We ran DFT (r2SCAN) on Fe₃Zn (Fm-3m) and found that its magnetic moment is 2.0 μB per atom.
We ran r2SCAN+rVV10 on Cu₇Si (Fm-3m) and found that its magnetic moment is 0.0 μB per atom.
We ran r2SCAN+rVV10 on NbSe₅ (P-1) and found that its magnetic moment is 0.0 μB per atom.
We ran r2SCAN+rVV10 on Hf₂Sb₃Te (Cm) and found that its magnetic moment is 0.0 μB per atom.
When (NH4)2NaGaF6 (Fm-3m) is calculated with r2SCAN+rVV10, the magnetic moment is 0.0 μB per atom.
When Rb₂Ti₄O₉ (C2/m) is calculated with r2SCAN+U, the magnetic moment is 0.0 μB per atom.
When T′-La₂CuO₄ is calculated with r2SCAN+rVV10, the magnetic moment is 0.0 μB per atom.
When Ca₅Al₂Sb₆ (Pbam) is calculated with r2SCAN+rVV10, the magnetic moment is 0.0 μB per atom.
We ran DFT (r2SCAN) on Y₃Ag₄Al₄ (Immm) and found that its magnetic moment is 0.0 μB per atom.
When Sc₅Co₂ (C2/c) is calculated with DFT (r2SCAN), the magnetic moment is 0.0 μB per atom.
When CaCd₄Te₅ (P3m1) is calculated with DFT (PBEsol), the magnetic moment is 0.0 μB per atom.
We ran DFT (r2SCAN) on PrMgRh (Pnma) (remark: 4f moments left out) and found that its magnetic moment is 0.0 μB per atom.
We ran DFT (r2SCAN) on PtZnSn (F-43m) and found that its magnetic moment is 0.0 μB per atom.
We ran r2SCAN+U on Rb₁₆Fe₁₅PtF₄₈ (Fmmm) and found that its magnetic moment is 0.0 μB per atom.
When CaZn7Sn16O40 (Fmm2) is calculated with r2SCANh, the magnetic moment is 0.0 μB per atom.
When columbite-type MgNb₂O₆ is calculated with hybrid DFT (HSE06), the magnetic moment is 0.0 μB per atom.
When AgSn₁₂Si₁₆P₃ (P1) is calculated with DFT (r2SCAN), the magnetic moment is 0.0 μB per atom.
We ran HSEsol on BaNdGaO₄ (P2₁2₁2₁) (remark: 4f moments left out) and found that its magnetic moment is 0.0 μB per atom.
We ran DFT (r2SCAN) on TmCuGa (Imm2) (remark: 4f moments left out) and found that its magnetic moment is 0.0 μB per atom.
When Ti₄SnSe₈ (R-3m) is calculated with r2SCAN+rVV10 (remark: the magnetic order is undecided), the magnetic moment is 0.1 μB per atom.
We ran HSEsol on SrCd₁₅Zn₁₆Se₃₂ (I-4m2) and found that its magnetic moment is 0.0 μB per atom.
When CaYNi₂Ge₂ (P-3m1) is calculated with DFT (PBEsol), the magnetic moment is 0.0 μB per atom.
We ran DFT (PBEsol) on NbRe (Cmmm) and found that its magnetic moment is 0.0 μB per atom.
We ran r2SCAN+rVV10 on BaSb₂B₂O₇ (R32) and found that its magnetic moment is 0.0 μB per atom.
We ran DFT (r2SCAN) on TiP (P6₃/mmc) and found that its magnetic moment is 0.0 μB per atom.
We ran r2SCANh on Bi17Sc6AlO36 (P1) and found that its magnetic moment is 0.0 μB per atom.
When La2MgRhO6 (P21/c) is calculated with DFT (r2SCAN) (remark: the magnetic order is undecided), the magnetic moment is 0.1 μB per atom.
We ran DFT (r2SCAN) on TbCoSi2 (Cmcm) (remark: 4f moments left out) and found that its magnetic moment is 0.0 μB per atom.
We ran r2SCAN+rVV10 on CoIn₃₁Sn₁₆Se₁₆ (P2) and found that its magnetic moment is 0.0 μB per atom.
We ran rev-vdW-DF2 on Ga₇SbSe₂₀ (Cm) and found that its magnetic moment is 0.0 μB per atom.
When AgAsSe (Pnma) is calculated with DFT (r2SCAN), the magnetic moment is 0.0 μB per atom.
When Hf2Mn3Si (P63/mmc) is calculated with DFT (r2SCAN) (remark: the magnetic order is undecided), the magnetic moment is 0.2 μB per atom.